DFT results

With r2SCAN+U+rVV10, we obtain for Li3TiCl6 (C2/m) (remark: the magnetic order is undecided) a site magnetic moment (max.) of 0.83 μ_B, a μ_0M_s of 0.06 T and a magnetic energy difference ΔE = E_other − EFM (lowest-energy other order) of 0.0 meV per magnetic atom.
With DFT-r2SCAN, we obtain for the strontium magnesium zinc nitride SrMgZnN₂ (P3m1) a density of 4.93 g/cm³, an energy above the convex hull of competing phases of 18 meV/atom and an E_coh per atom of 3.59 eV/atom.
Calculations on intermetallic Ca₂Pt₃ (R3̄m) with DFT-r2SCAN yield a density of 10.52 g/cm³, an E_coh per atom of 5.10 eV/atom and a density of states at the Fermi energy of 0.578 per eV per atom.
With DFT-r2SCAN, we obtain for La₂InSe₄Br (Pbam) a volume per atom of 27 A^3/atom.
With HSE06+D3, we obtain for the barium lead iodide Ba₂PbI₆ (P6̄2m) a net magnetization of 0.0 μB/atom.
With r2SCANh, we obtain for NaLi₂BeAlS₄ (Pc) a volume per atom of 18 A^3/atom.
Calculations on the mercury aluminum bromide Hg₅Al₂Br₈ (P1̄) with r2SCAN+D4 yield a volume per atom of 33 A^3/atom.
Calculations on Na₆(C₂)(CN₂)₂ (C2/m) with DFT-r2SCAN yield a ΔHf of -0.4 eV/atom.
With r2SCAN+rVV10, we obtain for GdInI (P-3m1) a site magnetic moment (max.) of 7.13 μ_B, a μ_0M_s of 0.00 T and a magnetic energy difference ΔE = E_other − EFM (lowest-energy other order) of -23 meV per magnetic atom.
With DFT-r2SCAN, we obtain for the titanium aluminum silicide Ti₂Al₅Si (P4/mmm) a bulk elastic modulus of 120 GPa.
With r2SCAN+rVV10, we obtain for LaPtAu (C2/m) a ΔHf of -1.0 eV/atom.
With DFT-HSE06, we obtain for Sr₂AsI₂ (C2/m) a calculated minimum direct energy gap of 1.63 eV.
Calculations on MgGe(BO₃)₂ (R3̄) with DFT-r2SCAN yield a density of 4.10 g/cm³, an energy above the convex hull of competing phases of -3 meV/atom and an E_coh per atom of 5.98 eV/atom.
Calculations on the thallium silver selenide TlAgSe (Pnma) with an optimally tuned hybrid (PBE-based, with a spin-orbit correction) yield an excess of the minimum direct energy gap over Eg as predicted by the optimally tuned hybrid of 0.09 eV.
With DFT-r2SCAN, we obtain for intermetallic HfAuTl (F4̄3m) a calculated minimum direct energy gap of 1.08 eV.
With a learned potential, on a structure that the potential relaxed and DFT didn't, we obtain for Li4CoO5 (P63/mmc) a MLIP-relaxed volume (no DFT relaxation) of 7.66 A^3/atom, a MLFF formation energy E_form of the MLFF-optimised structure without DFT re-optimisation of -1.661 eV/atom and an energy relative to competing phases from a machine-learning potential, on a geometry optimized with the potential but not with DFT of 43 meV/atom.
With DFT-r2SCAN, we obtain for the strontium manganese technetium oxide Sr₂MnTcO₆ (I4/m) a site magnetic moment (max.) of 2.33 μ_B, a μ_0M_s of 0.01 T, an absolute DOS spin polarization at EF of 33 % and a magnetic energy difference ΔE = E_other − EFM (lowest-energy other order) of -181 meV per magnetic atom.
Calculations on LaBi₂O₄Br (P4/mmm) with DFT-HSE06 yield a calculated electronic band gap of 2.1 eV.
With r2SCANh, we obtain for PbMnO3 (P4mm) a site magnetic moment (max.) of 2.42 μ_B, a μ_0M_s of 0.58 T and a magnetic energy difference ΔE = E_other − EFM (lowest-energy other order) of 2 meV per magnetic atom.
With DFT-r2SCAN, we obtain for ZnBeSiO₄ (I2₁2₁2₁) a net magnetization of 0.0 μB/atom.
Calculations on the sodium yttrium copper germanide Na₂Y₃CuGe₃ (Amm2) with DFT-r2SCAN yield a volume per atom of 22 A^3/atom.
With DFT-PBE, we obtain for the gold rhenium oxide AuReO₄ (Cmcm) a calculated minimum direct energy gap of 3.00 eV.
Calculations on the cesium lutetium magnesium telluride CsLuMgTe₃ (Cmcm) with DFT-PBE yield a net magnetization of 0.0 μB/atom.
Calculations on the ytterbium osmium rhodium boride Yb₂OsRh₃B₄ (C2) (no spin) with DFT-r2SCAN yield a shear elastic modulus of 53 GPa and a modulus of elasticity of 144 GPa.